Formula; Symmetry; Case; Theory; Bulk modulus K [GPa]
TaWN; R3m; (1+1) SL; PET-OMat-S (machine-learned potential); 277